Computed values

PBEsol on r²SCAN geometries predicts that one impact of a neutral 25 eV He atom on clean (100) surface of tungsten (incident along the normal, on a line that passes 0.19 Å from W 1.5 Å below the top and 0.21 Å from W 4.7 Å below the top, slab at 0 K, at the moment of the greatest force on the projectile) (remark: not checked against measurements; one trajectory, not a mean) has a potential energy (relative to the slab at rest and the projectile far away) of 22.85 eV.